Computed values

CHCC(a) → CH(a) + C2(a) on the ruthenium (10-15) surface
functional: optB88-vdW//rev-vdW-DF2
remark: the same calculation in rev-vdW-DF2 missed its lab check
activation barrier from the adsorbed reactant: 1.13 eV

the reaction CNH* → CN* + H* on Al/Ni-terminated NiAl(110) precovered with 6.4 CN per nm², 0.94 nm² cell
functional: r2SCAN+rVV10//rev-vdW-DF2
remark: the same calculation in rev-vdW-DF2 missed its lab check on clean surfaces' barriers; the layer rearranges into a higher form than its reference, and a lower one may exist
activation barrier from the adsorbed reactant: 1.59 eV
reverse activation barrier from the separately adsorbed products: 1.30 eV
energy of the transition state less that on the clean surface, both relative to the gas: 1.47 eV

reaction MoO2(CH3C(O)CHC(CH2)O)(acac)* → MoO2(acac)* + CH3C(O)CHC(CH2)O* on Mo(111), acac: acetylacetonate
functional: optB88-vdW//rev-vdW-DF2
remark: the same calculation in rev-vdW-DF2 missed its lab check
activation barrier from the adsorbed reactant: 0.57 eV

the reaction Mo(NH2)(CO)2* → Mo(NH)(CO)2* + H* on Mo/N-terminated β-Mo2N(001)
functional: RPBE//rev-vdW-DF2
remark: the surface itself rearranges
activation barrier from the adsorbed reactant: 2.38 eV